Simulation summary

When Mg3Fe3(PO4)4 (P1, no. 1) is calculated with hybrid DFT (HSE06), the largest unsigned sphere-projected magnetic moment among iron sites is 3.38 μ_B.